{"formula": "low-cristobalite SiO2 (101) facet terminated by single silanols at 4.9/nm²", "case": "O atom (in C3H8O3V; bonded to C and V) of the adsorbed product of the step O-VO(OiPr)2* + H2O → O-VO(OH)(OiPr)* + iPrOH (earlier: VO(OiPr)3 binds at O-H and loses OiPr as iPrOH), adsorbate coverage of 0.61 per nm²", "xc": "PBEsol ΔSCF on r2SCAN+rVV10 geometries", "remark": "its lab check passed, but had no case like this; the product may have lower forms", "O 1s BE (vs. E_vac of the adsorbate-free surface, one-point calibration to experiment) [eV]": 537.58, "O 1s chemical shift referenced to the substrate's own O 1s line [eV]": -0.36}
{"formula": "amorphous HfO2 with 6.7 F per nm²", "case": "surface O atom (bonded to 3 Hf, and to Al of the adsorbate; 3.1 Å below the adsorbate-free surface's top heavy atom) beside intact adsorbed AlEt3, coverage 0.84 per nm²", "xc": "HSE06 ΔSCF on r2SCAN+rVV10 geometries", "remark": "its lab check passed, but had no case like this; one small patch, and a learned potential made the glass; the surface is metastable, as it has a lower form", "O 1s BE (vs. E_vac of the adsorbate-free surface, one-point calibration to experiment) [eV]": 536.50, "O 1s chemical shift referenced to the substrate's own O 1s line [eV]": 0.88}
{"formula": "bare α-Al2O3(1-102)", "case": "O atom (bonded to C, and to Al of the surface; accepting an H bond from O) of intact adsorbed acetylacetone (enol), coverage 0.82 per nm²", "xc": "PBEsol ΔSCF on r2SCAN+rVV10 geometries", "remark": "at best metastable, as a reacted form is lower", "O 1s BE (vs. E_vac of the adsorbate-free surface, one-point calibration to experiment) [eV]": 538.28, "O 1s chemical shift referenced to the substrate's own O 1s line [eV]": 2.15}